| crystal | case | theory | remark | insertion energy at the most favorable site (from the gas phase, negative when bound, median across 5 cells) [eV] | ΔE_sol with ZPE (most stable site, relative to the free gas, < 0 if bound, median of 5 cells) [eV] |
|---|---|---|---|---|---|
| MgSiO₃ in non-crystalline form | one Ar atom | r²SCAN+rVV10 | not checked against measurements; a learned potential made the glass | 0.26 | 0.29 |